- underdense amorphous InGaZnO4 of density 5.24 g/cm³, O atom (bonded to 2 In and 1 Ga; 3.49 Å from the defect) at an O vacancy (charge 0; the missing O was bonded to 2 In and 1 Ga; nearest metals In at 1.7 Å, In at 1.8 Å, Ga at 2.2 Å, Ga at 2.9 Å and In at 3.4 Å): HSE06 on r2SCAN geometries (remark: such values missed their lab check; a learned potential made the glass) nuclear quadrupole coupling constant C_Q of ¹⁷O 5.36 MHz